Computed values

Formula, Space group, System, Method, Result
Nb7O8, "Cmmm, No. 65", element: Li, the filling of voids (a learned potential's choice of filling), Li atoms taken up per formula unit 2
Rh3SbTe5, P63/mmc, -, r²SCAN+rVV10, volume 27 Å³/atom
LaBiRuO5, "P21/c, No. 14", -, r²SCAN+rVV10, density 8.47 g/cm³; energy above competing phases 26 meV/atom; cohesive energy 5.53 eV/atom; states at Fermi level 0.14 per eV per atom
MoFe3Au3ZnSn, P4mm, -, DFT (r2SCAN), volume 16 Å³/atom
chalcopyrite BeSiAs2, -, (110) slab, DFT (r2SCAN), ionization energy 5.5 eV
MgNb2O6 (magnesium niobate), "P3, No. 143", (11-20) slab, DFT (r2SCAN), surface energy 1.0 J/m2
TmFePd6, "P4/mmm, No. 123", (001) slab, DFT (r2SCAN), surface energy 1.8 J/m2
Pb2SbF, "R-3m, No. 166", -, r²SCAN+rVV10, shear modulus 20 GPa; Young's modulus 53 GPa
SnSi6, "P21/m, No. 11", -, DFT (r2SCAN), volume 22 Å³/atom
Fe2CuAl2, "I4/mmm, No. 139", -, DFT (r2SCAN), shear modulus 77 GPa; Young's modulus 196 GPa
SrBi2Se4, R-3m, no spin, DFT (r2SCAN), volume 31 Å³/atom
Li2Mn9GeO12, "P3m1, No. 156", -, r²SCAN+U, magnetisation with spins free to turn 0.00 T; net moment per magnetic atom with spins free to turn 0.00 μB
Li2AgSiO4, "P42/m, No. 84", -, DFT (r2SCAN), shear modulus 34 GPa; Young's modulus 90 GPa
Fe4RhPd, "P3m1, No. 156", -, DFT (r2SCAN), bulk modulus 187 GPa
CaIn2O4, Cmcm, no spin, DFT (r2SCAN), density 6.26 g/cm³; cohesive energy 4.86 eV/atom
MnO(OH) (manganese oxyhydroxide), "Cc, No. 9", -, r²SCAN+U, shear modulus 39 GPa; Young's modulus 103 GPa